CoSi2 (Fm-3m), cleavage fracture on a (111) plane decorated with Pd_Co substitutional defects, fluorite-type structure, 2.05 Pd per nm² or 1 per 4 primitive cells of the plane, neutral cell, cut between atomic planes 1.53 Å apart, with Si outermost on both sides by RPBE on rescaled r²SCAN geometries (remark: not checked against measurements) => change in relaxed ideal work of fracture per Pd atom (energy at the new surface minus that in the bulk, negative if embrittling) -0.60 eV, relaxed (W_sep − W_sep,pure)/W_sep,pure -7.3 %, relaxed work of separation W_sep (both surfaces combined) 2.43 J/m^2
wurtzite GaN, substitutional manganese on the gallium site complexed with substitutional aluminum on the gallium site, charge -1, spin 5/2, about C1 symmetry, nucleus: Ga with 4 N at 1.91 to 1.96 Å, 3.18 Å from the atom with the most spin by HSE06 (remark: the isotropic part lacks core polarization) => ⁶⁹Ga A-tensor eigenvalue of least magnitude 7.22 MHz, gallium-69 hyperfine parameter along the principal axis of second-strongest coupling 7.95 MHz, largest-magnitude principal value of the ⁶⁹Ga hyperfine tensor 9.43 MHz